Calculated properties

formula, system, functional, remark, C_Q(¹⁷O) [MHz]
amorphous In-Ga-Zn oxide (In:Ga:Zn = 4:2:3), "O atom (bonded to 1 In, 1 Ga and 1 Zn; to 1 In, 1 Ga and 2 Zn without the defect; 3.20 Å from the defect) at an O vacancy with one H 3.7 Å away (charge -1; as H on metal; the missing O was bonded to 1 In, 1 Ga and 2 Zn; the metals nearest to the vacant site are Zn at 1.6 Å, In at 2.0 Å, In at 2.2 Å, Zn at 2.3 Å and Ga at 3.0 Å)", LAK on r2SCAN geometries, "such values missed their lab check; a learned potential made the glass; it may ionize in a larger cell; metals trap two of the electrons, and in HSE06 such forms are almost never as stable as charge +1", 3.08
amorphous In-Ga-Zn oxide (In:Ga:Zn = 3:1:1), "O atom (bonded to 3 In; 2.67 Å from the defect) at an O vacancy with one H 2.9 Å away (charge -1; as H on metal; the missing O was bonded to 2 In, 1 Ga and 1 Zn; the metals nearest to the vacant site are In at 1.4 Å, Ga at 1.7 Å, In at 2.5 Å, Zn at 2.5 Å and In at 3.6 Å)", LAK on r2SCAN geometries, "such values missed their lab check; a learned potential made the glass; metals trap two of the electrons, and in HSE06 such forms are almost never as stable as charge +1", 5.49